Computed values

formula & space group & method & result \\
\hline
LiGeBO4 & I-4 & r2SCAN & elastic constant C$_{11}$ 176 GPa; elastic constant C$_{12}$ 37.0 GPa; elastic constant C$_{13}$ 76.2 GPa; elastic constant C$_{33}$ 154 GPa; elastic constant C$_{44}$ 79.1 GPa; elastic constant C$_{66}$ 66.0 GPa \\
CuAu-ordered GaAlN$_2$ & P$\bar{4}$m2, no. 115 & r2SCAN & elastic constant C$_{11}$ 407 GPa; elastic constant C$_{12}$ 50.1 GPa; elastic constant C$_{13}$ 158 GPa; elastic constant C$_{33}$ 293 GPa; elastic constant C$_{44}$ 175 GPa; elastic constant C$_{66}$ 70.7 GPa \\
sulvanite copper niobium sulfide & P$\bar{4}$3m, no. 215 & r2SCAN & elastic constant C$_{11}$ 100 GPa; elastic constant C$_{12}$ 14.6 GPa; elastic constant C$_{44}$ 20.3 GPa \\
Au$_2$SnS$_3$ & Cmc2$_1$, no. 36 & r2SCAN+rVV10 and r2SCAN & elastic constant C$_{11}$ 21.2 GPa; elastic constant C$_{12}$ 17.7 GPa; elastic constant C$_{13}$ 15.7 GPa; elastic constant C$_{22}$ 45.7 GPa; elastic constant C$_{23}$ 30.5 GPa; elastic constant C$_{33}$ 40.3 GPa \\